| Formula | Case | Method | Remark | Result |
|---|---|---|---|---|
| an extra Ga atom in amorphous HfO2 | Fermi level at mid-gap | DFT (r2SCAN) | not checked against measurements; a learned potential made the glass | thermodynamically stable charge state 3 e |
| polar orthorhombic (Pca21) ZrO2 with Zn on 6.25% of the cation sites and Mo on 6.25% of the cation sites | stress-free, one quasi-random Zr28Zn2Mo2O64 cell, uniform polarization reversal with oxygen crossing the cation planes, through Pbcm | DFT (r2SCAN) | the same calculation in r2SCAN+rVV10 missed its lab check; real films switch at far lower fields | intrinsic coercive field from the maximum slope of the switching path, forward 12.9 MV/cm; theoretical intrinsic coercivity from the steepest slope of the polarization-reversal path, backward 11.8 MV/cm |